SnIrTm (P$\bar{6}$2m, hexagonal)
functional: r2SCAN
energy of the highest-frequency phonon mode: 24 meV

pyrite-type silicon diphosphide
functional: r2SCAN
energy of the highest-frequency phonon mode: 62 meV

AgCu$_{7}$ (Pmmm, orthorhombic)
functional: r2SCAN
energy of the highest-frequency phonon mode: 32 meV

La2ZrPd9 (P4/mmm)
functional: r2SCAN
energy of the highest-frequency phonon mode: 25 meV

Sc3As2Te (I4/mmm)
functional: r2SCAN
energy of the highest-frequency phonon mode: 34 meV

ordered Mg$_{0.25}$Zn$_{0.75}$Se (P$\bar{4}$3m, cubic), p-type carriers
functional: PBEsol on HSE06 bands + SOC
energy of the highest-frequency phonon mode: 39 meV

TaTi$_{7}$N$_{8}$ (Fm$\bar{3}$m, cubic)
functional: r2SCAN
energy of the highest-frequency phonon mode: 78 meV

ZnRh$_{2}$Ta (I4/mmm, tetragonal)
functional: r2SCAN
energy of the highest-frequency phonon mode: 29 meV

B3 beryllium selenide, n-type carriers
functional: PBEsol on HSE06 bands
energy of the highest-frequency phonon mode: 74 meV

ZnSc$_{3}$O (Pm$\bar{3}$m, cubic)
functional: r2SCAN
energy of the highest-frequency phonon mode: 63 meV

Sc3Sb2Te (P63/mmc)
functional: PBEsol + SOC
energy of the highest-frequency phonon mode: 30 meV

Pd$_{7}$MgAs$_{2}$ (I4/mmm, tetragonal)
functional: r2SCAN
energy of the highest-frequency phonon mode: 32 meV

ordered Hf$_{0.5}$Zr$_{0.5}$O$_{2}$ (P$\bar{1}$, triclinic), n-type carriers
functional: PBEsol on HSE06 bands
energy of the highest-frequency phonon mode: 100 meV

BaSi (Cmcm)
functional: r2SCAN
energy of the highest-frequency phonon mode: 41 meV

Hf$_{3}$Te$_{2}$ (I4/mmm, tetragonal)
functional: r2SCAN
energy of the highest-frequency phonon mode: 22 meV

Nb2Ge (I4/mcm)
functional: r2SCAN
energy of the highest-frequency phonon mode: 37 meV